Simulation summary

According to GGA-PBEsol, monoclinic Hf<sub>2</sub>GeSiO<sub>8</sub> (space group C2/m, #12) has a ΔE<sub>f</sub> of -2.83 eV atom⁻¹. At the GGA-PBE level, orthorhombic TiNbGe<sub>4</sub> (space group F222, #22) shows a length of lattice vector a of 5.059 Å, a cell parameter along the b axis of 8.698 Å, a cell parameter along the c axis of 8.884 Å, a volumetric mass density of 7.328 g/cc, a mean nearest-neighbour (NN) spacing of 2.651 Å and a minimum atomic pair distance r<sub>min</sub> of 2.645 Å. At the GGA-PBE level, a neutral Nb vacancy in Ta2NbCN2 (space group P1) (36-atom cell) shows a mean radial shift ⟨Δr⟩ of the defect's first neighbours (negative if inward) of 0.078 Å and a greatest distance moved by any host atom of 0.129 Å. According to GGA-PBEsol, orthorhombic Ba<sub>2</sub>CuH<sub>6</sub> (space group Cmce, #64) has a density of states N(E) averaged over approximately E<sub>F</sub> ± 0.4 eV of 0.170 states/eV per atom. At the r²SCAN level, a neutral Si-on-Zn antisite defect in rhombohedral ZnSiCl<sub>6</sub> (space group R-3, #148) (32 atoms/cell) shows a theoretical maximum gap around the Fermi energy of 2.102 eV and a theoretical HOMO-LUMO gap of 2.102 eV. At the GGA-PBEsol level, the (100) surface of CaNi2Ge2 (space group I4/mmm) (8.1 Å film) shows a mean nearest-neighbour (NN) spacing of 2.434 Å, a film thickness (nucleus to nucleus) of 6.466 Å and a minimum atomic pair distance r<sub>min</sub> of 2.288 Å. At the optB88-vdW level, a 2D slab of 3R-MoSe<sub>2</sub> (N = 4 layers) (remark: doubtful) shows an electron affinity χ of 4.17 eV. At the Stillinger-Weber (force field) level, Zn3Cd5S4Se2Te2 (space group Cm) shows a polycrystalline transverse sound velocity of 2.510 km/s and a θ<sub>D</sub> from elastic constants of 282.0 K. At the BLYP level, the (0001) surface of C40 VSi2 (space group P6422) (6.3 Å film) shows a total magnetic moment per atom of 0.30 Bohr magnetons per atom. According to MACE-MPA-0 (machine-learned potential), Al at the Ge position (site 5 of 15) in trigonal SnGe<sub>15</sub> (space group P3m1, #156) (1-in-45 replacement) has a substitution energy E<sub>sub</sub> of 0.22 eV. At the GGA-PBEsol level, orthorhombic MnFe<sub>2</sub>Ni<sub>3</sub> (space group Pmmm, #47) shows a total magnetic moment per atom of 1.47 Bohr magnetons per atom. According to GGA-PBEsol, the (110) face of zinc blende BP (space group F-43m, #216) (film 20.8 angstroms in thickness) has a surface energy of 2.23 J m⁻². At the r²SCAN level, the (001) face of cubic ZrB<sub>12</sub> (space group Fm-3m, #225) (film 7.4 angstroms in thickness) shows a density of states N(E) averaged over approximately E<sub>F</sub> ± 0.2 eV of 0.203 states/eV per atom. At the GGA-PBEsol level, a (100) film of InBi (about 12 Å thick, with As for the outermost Bi) shows a mean nearest-neighbour (NN) spacing of 2.877 Å, a thickness excluding van der Waals radii of 9.281 Å and a substituent–host nearest-neighbor distance in the film of 2.721 Å. According to GGA-PBE, trigonal TlAlPSb (space group P3m1, #156) has a density of states N(E) averaged over approximately E<sub>F</sub> ± 0.4 eV of 0.256 states/eV per atom. At the GGA-PBEsol level, orthorhombic Fe<sub>5</sub>Ni (space group Cmmm, #65) shows a ΔE<sub>f</sub> of 0.02 eV atom⁻¹.